With LDA, we obtain for monoclinic Pd2PtCoSi4 (Pm) a formation energy from the elements of -0.67 eV per atom.
Calculations on rhombohedral AuK2Cs3Sb2 (R-3m) with HSE06 yield a formation energy from the elements of -0.53 eV per atom.
With r2SCAN, we obtain for tetragonal Al4As3Sb (I-42m) a formation energy from the elements of -0.51 eV per atom.
Calculations on cubic platinum(II) sulfide (F-43m) with PET-OMat-S (machine-learned potential) yield a formation energy from the elements of 0.01 eV per atom. Experiment gives PtS (cooperite, P42/mmc) a formation enthalpy of -81.6 kJ/mol.